DFT results

Formula	Symmetry	Case	Method	Remark	Result
germanium	Fd3̄m, #227	interstitial lithium atom at an extrinsic-type stacking fault lying in the (111) plane, charge q = +1, vs. its ground-state bulk site	r2SCAN (VASP)	not checked against measurements	segregation energy at a site with 4 germanium neighbours, 0.4 Å from the fault centre -0.038 eV; segregation energy at a site with 6 germanium neighbours, 1.7 Å from the fault centre 0.452 eV; segregation energy at a site with 6 germanium neighbours, 3.3 Å from the fault centre -0.094 eV; segregation energy at a site with 4 germanium neighbours, 6.2 Å from the fault centre -0.021 eV; segregation energy at a site with 4 germanium neighbours, 10.3 Å from the fault centre 0.001 eV
α-quartz SiO₂(0001) with a surface concentration of geminal silanols of 9.7 × 10¹⁴ cm⁻²	-	ordered monolayer of the aminosilane C14H16F17NSi (O-H* + R-SiMe2(NMe2) → O-SiMe2R* + HNMe2, R = 1H,1H,2H,2H-perfluorodecyl)	optB88-vdW on rev-vdW-DF2 geometries	not checked against measurements; a small difference, which magnifies errors	reaction energy per additional molecule as coverage goes from 1.95 to 2.44 nm⁻² (negative if favourable) -1.5 eV; reaction energy per additional molecule as coverage goes from 2.44 to 3.25 nm⁻² (negative if favourable) 2.3 eV
reaction Cu(iPr-amd)* → Cu(CH3CH(CH2)NC(CH3)NCH(CH3)CH3)* + H* on Al-terminated θ-CuAl2(001) precovered with 3.8 CH3 per nm²	-	1.83 nm² cell, iPr-amd: N,N'-diisopropylacetamidinate	RPBE//rev-vdW-DF2	the surface itself rearranges; the layer rearranges into a lower form than its reference; the search may have missed a lower arrangement of the layer	barrier height from the adsorbed reactant to the transition state 1.77 eV
atomic O on CO-precovered Rh(111) (9.9 CO/nm²)	-	1.01 nm² surface supercell	rev-vdW-DF2	-	Bader net charge Q_ads -0.72 e; work function change upon adsorption, ΔΦ -0.09 eV; highest harmonic vibrational frequency of the adsorbate 499 cm-1
monoclinic HfO2(010) between W(110) electrodes	-	model's 3 Hf atoms bonded to five O and one W in the monoclinic HfO2(010) in a stack	PBEsol on r2SCAN geometries	atoms' shifts narrowly missed their lab check; one small model of the interface; the shift's zero is unsure by a few tenths of an eV; the frozen core made Hf's shifts 21% too large in test molecules	initial-state ⟨ΔBE⟩ of Hf 4f vs. the monoclinic HfO₂(010) average at 3–5.5 Å from the metal -0.38 eV; minimum initial-state (IS) core-level shift ΔE_IS of Hf 4f, with the mean binding energy 3 to 5.5 Å away from the metal in monoclinic HfO₂(010) taken as zero -0.62 eV; maximum initial-state Hf 4f core-level shift relative to the mean line in monoclinic HfO₂(010) at 3 to 5.5 Å from the metal -0.19 eV
transfer of one iodine atom from adsorbed MoI₂ to the Mo/N-terminated β-Mo₂N(001) surface to leave adsorbed MoI	-	-	harmonic transition-state theory on r2SCAN+rVV10//rev-vdW-DF2	the same calculation in rev-vdW-DF2 missed its lab check on barriers	log10(k_rev/s⁻¹) at 300 °C, per site at unit coverages 10.7
amorphous HfO₂ film surface with an areal OH density of 6.7/nm²	-	reaction O-H* + Ru(dmpd)2 → O-Ru(dmpd)* + Hdmpd (Ru(dmpd)2 = bis(2,4-dimethylpentadienyl)ruthenium), 1.19 nm² surface unit cell	HSE06-D3(BJ)//r2SCAN+rVV10	not checked against measurements; one patch of a glass that a learned potential made	reaction energy from the separated reactants to the adsorbed products -0.42 eV; reaction energy between isolated reactants and isolated products 0.12 eV; energy cost of desorbing the volatile by-product 0.55 eV
an extra In atom in amorphous Si4O5N2	-	charge +1, mean over cells' lowest sites	r2SCAN meta-GGA	this method missed its lab check; a learned potential made the glass	d_min(In–X), X = any neighbouring atom 2.51 Å
elemental silicon-I	-	substitutional ruthenium impurity, zero net charge	HSE06 (partly with r2SCAN force constants) + T-matrix and Boltzmann transport	the same calculation in r2SCAN missed its lab check; from a small supercell, whose images affect the defect strongly	lattice thermal conductivity at 300 K for a defect concentration of 1 × 10¹⁷ cm⁻³ 173 W m-1 K-1; κ_lat(300 K) at a defect concentration of 1×10¹⁸ cm⁻³ 168 W m-1 K-1; lattice heat conductivity for 1 × 10¹⁹ defects per cubic centimeter at 300 K 143 W m-1 K-1; k_ph (300 K, defect conc. 1e20 cm⁻³) 82.7 W m-1 K-1; lattice thermal conductivity κ_L (300 K, 1e21 defects/cm³) 29.7 W m-1 K-1
monoclinic zirconium(IV) oxide	P2₁/c, #14	chlorine incorporated on the oxygen sublattice, charge +2, spin 1/2, on the O site with 3 Zr at a mean 2.09 Å, about C1 symmetry, nucleus: Zr with 7 O at 2.05 to 2.31 Å, 2.15 Å from the atom with the most spin	r2SCAN on HSE06 geometries	this charge is never the stable one; the isotropic part lacks core polarization; in a test radical the isotropic part was over 25% off the all-electron value	⁹¹Zr anisotropic hyperfine coupling constant b (A∥ = a + 2b) 0.48 MHz
amorphous Si2N2O with 1.7 NH2, 3.4 OH and 3.4 NH per nm²	-	etch step (*NH)2(*O)Si(OH) + HF(g) + H2O(g) → (*NH)(*O)SiF(OH) + *NH2 + H2O(g) (HF breaking the Si-N back bond, with H2O as the proton's relay), at the Si that starts bonded to O at 1.62, O at 1.66, N at 1.70 and N at 1.73 Å, whose 1.73 Å bond breaks, 1.18 nm² cell	RPBE//r2SCAN+rVV10	not checked against measurements; one patch of a glass that a learned potential made; one site of one small amorphous model; the surface is metastable, as it has a lower form	energy of co-adsorption of both molecules prior to reaction (exothermic negative) -0.69 eV; reaction energy from separated reactants to separated products at the most favorable site found -0.60 eV
SiI₃N(C(CH₃)(NCH₃))(CH₃) on a δ-Ni₂Si(100) surface with an outermost Ni layer (Miller indices for b < a < c)	-	-	r2SCAN+rVV10//rev-vdW-DF2	the same calculation in rev-vdW-DF2 missed its lab check; a lower, chelated state may have been missed; some starts fell apart, so it may be short-lived	binding energy to the surface (negative if bound) -2.22 eV; formation energy, gas references CH₄, NH₃, SiH₄, HI and H₂ 0.12 eV
a-InZnO (In:Zn = 1:1)	-	Zn atom (bonded to 5 O; 2.77 Å from the defect) at an O vacancy (charge +2; the missing O was bonded to 3 In and 1 Zn; nearest metals Zn at 2.1 Å, In at 2.4 Å, In at 2.6 Å, In at 2.7 Å and Zn at 2.8 Å)	HSE06 on r2SCAN geometries	such values missed their lab check; a learned potential made the glass	C_Q (e²qQ/h) of ⁶⁷Zn -15.6 MHz
Mo (110), bare	-	trichloro(cyclopentadienyl)hafnium adsorbed, 1.12 nm² surface unit cell	transition-state theory on r2SCAN+rVV10	the adsorbed molecule has a nearly broken bond	Arrhenius parameter E_a of molecular desorption at 250 °C 3.16 eV; log10 A (s⁻¹), molecular desorption, 250 °C 18.5; log10 k_des (k_des in s⁻¹) for desorption of the intact molecule at 150 °C -19.1; log10 k_des (k_des in s⁻¹) for desorption of the intact molecule at 250 °C -11.9; log10 k_des (k_des in s⁻¹) for desorption of the intact molecule at 350 °C -7.1; log10 k_des (k_des in s⁻¹) for desorption of the intact molecule at 450 °C -3.6
a-InGaZnO₄ at a low density of 4.75 g/cm³	-	O atom (bonded to 1 In and 2 Ga; 3.33 Å from the defect) at interstitial H (charge +1; as a hydroxyl; nearest metals Ga at 2.3 Å, Ga at 2.6 Å, In at 2.7 Å, Ga at 2.9 Å and Ga at 3.1 Å)	r2SCAN meta-GGA	such values missed their lab check; a learned potential made the glass; includes a lasting rearrangement of the glass	¹⁷O quadrupolar coupling constant C_Q 5.78 MHz; asymmetry η_Q of the quadrupole coupling tensor 0.20
gas-phase dissociative electron attachment e⁻ + GeH3(iBu) → GeH2(iBu)⁻ + H	-	-	r2SCAN-D4//ωB97X-D3(BJ)	not checked against measurements	thermochemical onset at 0 K 2.01 eV